Simulation summary

La3CuZn (space group Cmcm) by r²SCAN => Zn NQCC (absolute value) 0.844 MHz, highest-frequency Zn NQR line 0.253 MHz
Ni3RuIr3 (space group P63/m) by r²SCAN => Ru NQCC (absolute value) 18.3 MHz, highest-frequency Ru NQR line 5.48 MHz
La3ZnAlSe7 (space group P63) by r2SCAN+rVV10 => Zn NQCC (absolute value) 43.7 MHz, highest-frequency Zn NQR line 13.1 MHz, electric field gradient (EFG) Vzz at aluminum nuclei -0.142 ×10²¹ V/m², quadrupole asymmetry parameter for aluminum 0.00, Al NQCC (absolute value) 0.504 MHz, highest-frequency Al NQR line 0.151 MHz
Ca2AlRuO6 (space group P4/mmm) by r²SCAN => Al NQCC (absolute value) 4.36 MHz, highest-frequency Al NQR line 1.31 MHz, electric field gradient (EFG) Vzz at ruthenium nuclei 6.35 ×10²¹ V/m², quadrupole asymmetry parameter for ruthenium 0.00, Ru NQCC (absolute value) 70.7 MHz, highest-frequency Ru NQR line 21.2 MHz